AlGa5P2As4 in C2/m
functional: r2SCAN
mean distance from Al to its 6 nearest neighbours: 2.599 Å
mean distance from Ga to its 6 nearest neighbours: 2.635 Å

Al1 S6 Y4 in C2
functional: r2SCAN
mean distance from Al to its 6 nearest neighbours: 2.554 Å
mean distance from Y to its 6 nearest neighbours: 2.754 Å

Al1 F10 Ga1 Na4 in C2/m
functional: HSE06
mean distance from Al to its 6 nearest neighbours: 1.807 Å
mean distance from Ga to its 6 nearest neighbours: 1.893 Å

Al3 S6 Y2 in C2
functional: r2SCAN
mean distance from Al to its 6 nearest neighbours: 2.574 Å
mean distance from Y to its 6 nearest neighbours: 2.778 Å

Al6As5Se in C2/m
functional: PBEsol
mean distance from Al to its 6 nearest neighbours: 2.631 Å

Al2 Ga1 In1 Mg2 O8 in Cm
functional: HSE06
mean distance from Al to its 6 nearest neighbours: 1.952 Å
mean distance from In to its 6 nearest neighbours: 2.118 Å

Fe3Al4 in C2/m
functional: PBEsol
mean distance from Al to its 6 nearest neighbours: 2.513 Å